## B2Mn in P6/mmm, #191
MACE-MPA-0 (machine-learned potential) results
remark: not the ground state; without LO-TO splitting
top zone-centre optical mode: 868 1/cm